DFT results

HSEsol predicts that a (110)-oriented surface of Rb$_2$VF$_2$Cl$_4$ [C2/m] (22.4 Å film) has a max. atomic spin moment m$_s$ of 0.810 Bohr magnetons. MS-B86bl predicts that Cr$_2$AlInSe$_6$ [Cm] has a max. atomic spin moment m$_s$ of 3.103 Bohr magnetons. hybrid DFT (HSE06) gives Sr3PbCu2O6 [C2] (remark: doubtful) a max. atomic spin moment m$_s$ of 0.594 Bohr magnetons. hybrid DFT (HSE06) predicts that Mn$_2$AgSnSe$_4$ [I$\bar{4}$2m] has a max. atomic spin moment m$_s$ of 4.348 Bohr magnetons.